TaGe9 (P21/c) | r²SCAN | mean atomic volume 21 Å3/atom
Cr1 O7 Ru1 Sb1 (P2/c) | r2SCAN+U+rVV10 | ρ_calc 6.14 g/cm3 | formation energy ΔE_cp relative to the most competing phases 61 meV per atom | DOS at the Fermi level 0.19 per eV per atom
O5 Pt1 Y2 (P42/m) | r²SCAN | ρ_calc 6.95 g/cm3 | formation energy ΔE_cp relative to the most competing phases 109 meV per atom | cohesive energy per atom 6.16 eV per atom
Ag2 Fe1 Mg1 (Cmcm) | r²SCAN (remark: the magnetic order is undecided) | magnetic moment 0.7 μB per atom
Ba4Sr2Ir3Ta3O18 (P-3m1) | HSE | calculated bandgap 3.3 eV
Lu1 Ni7 O12 (Im-3) | r²SCAN | largest atomic magnetic moment 0.92 μB | volume magnetization μ_0M 0.45 T | absolute spin polarisation at the Fermi level 53 % | energy change from FM to the most stable non-FM ordering 5 meV per magnetic atom
Pt1 S4 Sb2 (P21/c) | r2SCAN+rVV10 | mean atomic volume 25 Å3/atom
Al1 Fe1 Ga1 O6 Rh1 (P3m1) | HSE | calculated minimum vertical gap between the valence and conduction bands 2.13 eV | ρ_calc 5.78 g/cm3 | formation energy ΔE_cp relative to the most competing phases 75 meV per atom
Ba2 O6 Ru1 (Cmcm) | r²SCAN | magnetic moment 0.0 μB per atom
Cr1 O6 Ru1 Sr2 (P4/mcc) | r2SCAN+U | magnetic moment 0.0 μB per atom
Ni1 O3 Sr1 Zn1 (Pmc21) | r2SCAN+U | magnetic moment 0.1 μB per atom
Ru1 Sb3 Sr3 (P3m1) | r²SCAN | ρ_calc 5.00 g/cm3 | formation energy ΔE_cp relative to the most competing phases 82 meV per atom | cohesive energy per atom 3.68 eV per atom | DOS at the Fermi level 0.17 per eV per atom
Cr4 Cu1 S8 V1 (Pmma) | r²SCAN | calculated bandgap 0.1 eV
Cu1 Mn2 O6 W1 (P1) | r2SCAN+U | calculated minimum vertical gap between the valence and conduction bands 1.14 eV
SbO2 (R3m) | r²SCAN | ρ_calc 5.15 g/cm3 | formation energy ΔE_cp relative to the most competing phases 145 meV per atom | cohesive energy per atom 4.10 eV per atom [expt.: SbO2 (cervantite, Pna21): density = 6.59 g/cm³; SbO2 (phase not stated): cohesive energy = 4.1853 eV per atom (0 K)]
Ge3 Mo1 O8 (C2/m) | HSE | calculated minimum vertical gap between the valence and conduction bands 2.08 eV
Ca1 Cu1 La1 Mn1 O6 (Pc) | HSE | calculated minimum vertical gap between the valence and conduction bands 1.91 eV
Fr1 Nd1 Po2 (P63/mmc) | r2SCAN+rVV10 | heat of formation -1.4 eV per atom
Cu7 Fe10 Mn1 O24 (C2/m) | r²SCAN | magnetic moment 0.0 μB per atom
LaNiMn2N3 (I4/mmm) | r²SCAN | largest atomic magnetic moment 3.19 μB | volume magnetization μ_0M 0.01 T | absolute spin polarisation at the Fermi level 27 % | energy change from FM to the most stable non-FM ordering -68 meV per magnetic atom
Cu2 Ge1 O5 (P21/m) | r²SCAN | mean atomic volume 12 Å3/atom
Mg6Ni3Fe2O12 (C2/m) | r2SCAN+U | bulk elastic modulus 169 GPa
Mo3 O5 (C2/m) | r2SCAN+U | heat of formation -1.8 eV per atom
Mo7B2 (Cmmm) | r²SCAN | mean atomic volume 13 Å3/atom